Computed values

harmonic transition-state theory on optB88-vdW//rev-vdW-DF2 predicts that the reaction CN* → C* + N* on Si-terminated CoSi2(111) precovered with 16.1 Si per nm² (surface cell area 1.12 nm²) (remark: the same calculation in rev-vdW-DF2 missed its lab check on clean surfaces' barriers; the saddle has no imaginary mode on a rigid slab; the surface itself rearranges) has a log10(kf/s⁻¹) at 200 °C of -7.7, a log10(kf/s⁻¹) at 300 °C of -4.4 and a log10(kf/s⁻¹) at 400 °C of -2.1.
harmonic transition-state theory on optB88-vdW//rev-vdW-DF2 gives *CH2NCHC(CH2)O → *CH2C(O)CHNCH + *H over Cu(111) (remark: the same calculation in rev-vdW-DF2 missed its lab check on barriers) a log10(kf/s⁻¹) at 200 °C of 0.3, a log10(kf/s⁻¹) at 300 °C of 2.6, a log10(kf/s⁻¹) at 400 °C of 4.3 and a common logarithm of the rate constant of the back reaction in s⁻¹ per site, at 300 °C and unit coverages of 8.0.
harmonic transition-state theory on RPBE//rev-vdW-DF2 gives the decomposition of adsorbed SiO to O and Si adatoms over nickel-terminated delta-Ni2Si(100) (lattice constants ordered b < a < c) a log10(kf/s⁻¹) at 200 °C of 5.7, a log10(kf/s⁻¹) at 300 °C of 7.0, a log10(kf/s⁻¹) at 400 °C of 7.9 and a log10 of the reactive sticking probability at 300 °C of 0.0.
harmonic transition-state theory on optB88-vdW//rev-vdW-DF2 predicts that SiHI2_ad → SiHI_ad + I_ad on RhSi(011) (MnP-type, Si-terminated, axes b < a < c) (remark: the same calculation in rev-vdW-DF2 missed its lab check on barriers) has a log10(kf/s⁻¹) at 200 °C of 12.5, a log10(kf/s⁻¹) at 300 °C of 12.6, a log10(kf/s⁻¹) at 400 °C of 12.6 and a common logarithm of the rate constant of the back reaction in s⁻¹ per site, at 300 °C and unit coverages of 9.8.
harmonic transition-state theory on RPBE//rev-vdW-DF2 gives the reaction CHC(CF3)O* → CC(CF3)O* + H* on Rh(111) a log10(kf/s⁻¹) at 200 °C of 8.1, a log10(kf/s⁻¹) at 300 °C of 9.0, a log10(kf/s⁻¹) at 400 °C of 9.6 and a common logarithm of the rate constant of the back reaction in s⁻¹ per site, at 300 °C and unit coverages of 8.1.
harmonic transition-state theory on r²SCAN+rVV10//rev-vdW-DF2 gives Hf(NH)Cl4* → HfCl4* + NH* on Hf/N-terminated HfN(100) (remark: the same calculation in rev-vdW-DF2 missed its lab check on barriers; the program warned about an electronic state; the barrier may be too low, as DFT didn't follow the whole path) a log10(kf/s⁻¹) at 200 °C of -10.1, a log10(kf/s⁻¹) at 300 °C of -6.1, a log10(kf/s⁻¹) at 400 °C of -3.4 and a common logarithm of the rate constant of the back reaction in s⁻¹ per site, at 300 °C and unit coverages of 3.0.
harmonic transition-state theory on optB88-vdW//rev-vdW-DF2 gives OH_ads → H_ads + O_ads on O-precovered Ru(10-15), with 8.9 × 10^14 O atoms/cm² already on the surface (surface cell area 1.35 nm²) (remark: the same calculation in rev-vdW-DF2 missed its lab check on clean surfaces' barriers; the layer rearranges into a higher form than its reference, and a lower one may exist; the barrier may be too high, as the path starts above the reactants' lowest state; the search may have missed a lower arrangement of the layer) a log10(kf/s⁻¹) at 200 °C of 0.6, a log10(kf/s⁻¹) at 300 °C of 2.7, a log10(kf/s⁻¹) at 400 °C of 4.3 and a common logarithm of the rate constant of the back reaction in s⁻¹ per site, at 300 °C and unit coverages of 9.1.
harmonic transition-state theory on RPBE//rev-vdW-DF2 predicts that *CCHCHCHO → *CCHCCHO + *H over Mo(321) has a log10(kf/s⁻¹) at 200 °C of 11.3, a log10(kf/s⁻¹) at 300 °C of 11.7, a log10(kf/s⁻¹) at 400 °C of 12.0 and a common logarithm of the rate constant of the back reaction in s⁻¹ per site, at 300 °C and unit coverages of 4.1.
harmonic transition-state theory on optB88-vdW//rev-vdW-DF2 gives the reaction cyclo[C(C)CCHCHCH]* → CHCHCHC(C)C* on Ni/Si-terminated NiSi(111) (remark: the same calculation in rev-vdW-DF2 missed its lab check on barriers; the surface itself rearranges) a log10(kf/s⁻¹) at 200 °C of -4.5, a log10(kf/s⁻¹) at 300 °C of -1.4 and a log10(kf/s⁻¹) at 400 °C of 0.8.
harmonic transition-state theory on r²SCAN+rVV10//rev-vdW-DF2 predicts that cyclo[C(CHCH2)CHCHCHCH](ads) + O(ads) → cyclo[C(CHCH)CHCHCHCH](ads) + OH(ads) on Ir(111) (remark: the same calculation in rev-vdW-DF2 missed its lab check on barriers) has a log10 of the site-normalized forward rate constant in s⁻¹ at unit coverages, 200 °C of -2.7, a log10 of the site-normalized forward rate constant in s⁻¹ at unit coverages, 300 °C of 0.1, a log10 of the site-normalized forward rate constant in s⁻¹ at unit coverages, 400 °C of 2.0 and a common logarithm of the rate constant of the back reaction in s⁻¹ per site, at 300 °C and unit coverages of 1.7.
harmonic transition-state theory on rev-vdW-DF2 gives the surface dissociation step CH3C(CH2)CH3* + * → CH3C(CH)CH3* + H* on Al/Co-terminated CoAl(110) (remark: this method missed its lab check on barriers) a log10(kf/s⁻¹) at 200 °C of 10.8, a log10(kf/s⁻¹) at 300 °C of 11.3, a log10(kf/s⁻¹) at 400 °C of 11.6, a common logarithm of the rate constant of the back reaction in s⁻¹ per site, at 300 °C and unit coverages of 8.4 and a log10 of the reactive sticking probability at 300 °C of 0.0.
harmonic transition-state theory on RPBE//rev-vdW-DF2 gives CH3(ads) → CH2(ads) + H(ads) on Al-terminated Al3Ta(110) a log10(kf/s⁻¹) at 200 °C of -5.6, a log10(kf/s⁻¹) at 300 °C of -2.6, a log10(kf/s⁻¹) at 400 °C of -0.4 and a common logarithm of the rate constant of the back reaction in s⁻¹ per site, at 300 °C and unit coverages of 4.1.